First-principles data

We ran r2SCAN meta-GGA on Cu substituting for Ni (next to 4 Ni and 8 Ru) in Ru3CoNi4 in P2/m (1 in 16) (remark: doubtful: it includes the strain energy of another functional's geometry) and found that its substitution energy is 0.35 eV.
When a Nb-on-Zr substitution (site 2 of 2) in ordered Hf0.5Zr0.5H2 in Imma, no. 74 (1 of 4 replaced) is calculated with r²SCAN+rVV10, the substitution energy is 1.38 eV.
When a Bi-on-Al substitution in intermetallic YRu3Al2 in P6/mmm, no. 191 (1 of 12 replaced) is calculated with DFT (PBEsol), the substitution energy is 1.96 eV.
We ran MACE-MPA-0 (machine-learned potential) on a Sn-on-Si substitution (next to 1 Co, 3 Si and 3 V) in vanadium cobalt silicide VCo2Si6 in P-3m1, no. 164 (1 of 24 replaced) and found that its substitution energy is 0.38 eV.